First-principles data

PBE+D3(BJ) predicts that Ca2P (No. 166) (-1% isotropic strain within the (0001) plane) has a volume of 32.4 Å³ per atom. GGA-PBEsol gives Cs2Ag4Cl4IBr (No. 6) (under uniaxial strain of -1.6% in the [001] direction) a longest distance from Ag to its first shell of neighbours of 2.910 Å and a mean transverse strain of 0.413 %. PET-MAD-S 1.6 (machine-learned potential) predicts that HfTiSi4 (No. 38) (-1.5% strain along [001], no Poisson relaxation) has an energy relative to the unstrained cell of 2.137 meV/atom and a uniaxial stress, positive in tension of -3.096 GPa. SCAN predicts that Ga4Al3PAs6 (No. 160) has a calculated smallest direct gap of 1.097 eV. HSE06@PBE predicts that InAlSb2 (No. 160) has a calculated band gap of 0.78 eV. r²SCAN predicts that chromium diselenide (No. 164) has a density of states within about 0.2 eV of the Fermi level of 0.474 states/eV per atom, a mean Fermi velocity of 4.823 10⁵ m/s, a spin polarisation near the Fermi level of 53.61 % and a largest spin moment on one atom of 2.839 μB. r²SCAN gives Pb3Sn2Se5 (No. 12) a volume of 28.6 Å³ per atom. PET-MAD-S 1.6+D3(BJ) (machine-learned potential) gives mercury(II) bromide (No. 137) (-1% isotropic strain within the (001) plane) (remark: without LO-TO splitting) a highest zone-center phonon of 164 cm⁻¹. GGA-PBE gives Cu2InGaSe4 (No. 82) (-0.75% isotropic strain within the (110) plane) a lattice constant c of 11.48 Å, a density of 5.453 g/cm³, a mean distance to the nearest neighbour of 2.462 Å, a shortest distance from Se to its first shell of neighbours of 2.428 Å, a longest distance from Se to its first shell of neighbours of 2.637 Å and a strain normal to the (110) plane of 0.591 %. DFT-LDA predicts that fluorite-type cobalt disilicide (remark: without LO-TO splitting) has a highest zone-center phonon of 354 cm⁻¹. DFT-LDA predicts that ScCuCdAl (No. 216) (in the unit cell of ScAuCdAl) has a density of states within about 0.2 eV of the Fermi level of 0.385 states/eV per atom and a mean Fermi velocity of 6.240 10⁵ m/s. MACE-MPA-0 (machine-learned potential) gives NbZrCrN3 (No. 156) a volume of 10.5 Å³ per atom. GGA-PBE predicts that WMoAl10 (No. 149) (external pressure of 4 GPa) has a lattice constant a of 4.858 Å, a lattice constant c of 8.801 Å, a density of 5.073 g/cm³, a mean distance to the nearest neighbour of 2.727 Å, a shortest distance from W to its first shell of neighbours of 2.730 Å and a longest distance from W to its first shell of neighbours of 2.805 Å. GGA-PBE gives Sc4InAl2N7 (No. 160) (under uniaxial strain of +0.75% in the [1-100] direction) an energy relative to the unstrained cell of 0.556 meV/atom and a uniaxial stress, positive in tension of 2.313 GPa. GGA-PBEsol gives Ir2RhNiAl4 (No. 99) a density of states within about 0.2 eV of the Fermi level of 0.417 states/eV per atom. PBE+D3(BJ) gives GaAlAs2 (No. 156) a volume of 23.0 Å³ per atom. mBJ predicts that GeSiO4 (No. 65) has a calculated smallest direct gap of 4.283 eV. GGA-PBEsol gives Al2InGaO6 (P-6m2) (on the lattice of Sc2InGaO6) a mean distance to the nearest neighbour of 2.037 Å and a mean distance from the Al site to its 6 nearest neighbours of 2.144 Å. r²SCAN gives Y4Sb2Te3 (No. 215) (external pressure of 4 GPa) a volume of 36.5 Å³ per atom. PET-OMat-S (machine-learned potential) predicts that CoNiGeSi (No. 25) (+2.4% isotropic strain within the (010) plane) (remark: doubtful: it relaxed to a cell whose proportions differ from the given one's by over 8%) has an energy relative to the unstrained cell of 5.252 meV/atom and a mean in-plane stress, positive in tension of 2.861 GPa. PET-OMat-S (machine-learned potential) gives Fe2SeTe (P-3m1) a shear modulus (Hill average) of 29.02 GPa, a Young's modulus (Hill average) of 78.11 GPa, an elastic constant C11 of 132.3 GPa, an elastic constant C12 of 63.30 GPa, an elastic constant C13 of 63.68 GPa and an elastic constant C33 of 114.9 GPa. GGA-PBE predicts that KPdIn (F-43m) (at 1.5 GPa) has a volume of 27.7 Å³ per atom. LAK predicts that MnP-type FeAs (Pnma) (-0.75% biaxial strain in the (100) plane) (remark: doubtful) has a density of states within about 0.2 eV of the Fermi level of 0.067 states/eV per atom. GGA-PBE predicts that zinc aluminate spinel (No. 227) (+1.5% isotropic strain within the (001) plane) has a static dielectric constant of 9.7. Experiment gives unstrained ZnAl2O4 (spinel, Fd-3m) a static permittivity of 8.71 (ceramic, microwave frequency, spark plasma sintered).